Calculations on CaGeI4 (C2/m) with HSE06+D3 yield a cell volume per atom of 36.0 Å3/atom.
With r²SCANh, we obtain for In2MoO6 (P4_2/mnm, #136) a cell volume per atom of 12.2 Å3/atom.
Calculations on Ca3Au2In3 (P-62m, #189) with r²SCAN yield a cell volume per atom of 25.4 Å3/atom.
Calculations on SbAsSe3 (Pnma, #62) with r²SCAN yield a cell volume per atom of 26.9 Å3/atom.
With r²SCAN, we obtain for double perovskite Sr2CaIrO6 a cell volume per atom of 13.8 Å3/atom.
With r²SCAN+U, we obtain for NiFeSiO4 (Pnma, #62) a cell volume per atom of 10.6 Å3/atom.
With r²SCAN+U, we obtain for Mg7RhMo16O32 (I-42m, #121) a cell volume per atom of 12.2 Å3/atom.
Calculations on Ca4MgFe3O8 (P-4, #81) with r²SCAN+U yield a cell volume per atom of 12.8 Å3/atom.
Calculations on SnN2 (Pa-3, #205) with r²SCAN yield a cell volume per atom of 11.0 Å3/atom.
Calculations on Cu16Cd8Sn7SiTe32 (I-42m, #121) with r²SCAN+rVV10 yield a cell volume per atom of 29.5 Å3/atom.
Calculations on Pd8Sn (I4/mmm) with r²SCAN yield a cell volume per atom of 15.4 Å3/atom.
With r²SCAN+rVV10, we obtain for Nb3WMo (I4mm, #107) a cell volume per atom of 16.9 Å3/atom.